{"compound": "Al1 As1 Ga1 N1", "space_group": "P6̄m2, no. 187", "method": "SevenNet-0 (machine-learned potential)", "remark": "doubtful: it relaxed to a cell whose proportions differ from the given one's by over 8%", "stiffness matrix element C11 [GPa]": 104.3, "stiffness matrix element C12 [GPa]": 216.0, "stiffness matrix element C13 [GPa]": 36.57, "stiffness matrix element C33 [GPa]": 44.32, "stiffness matrix element C44 [GPa]": 23.98}
{"compound": "Mo1 Nb1 S4", "space_group": "P6̄m2, no. 187", "method": "rev-vdW-DF2", "ρ_calc [g/cc]": 4.739, "average nearest-neighbor distance [Å]": 2.443, "cell parameter a [Å]": 3.244, "c-axis length [Å]": 12.19, "mean Mo-site bond distance (CN = 6) [Å]": 2.426}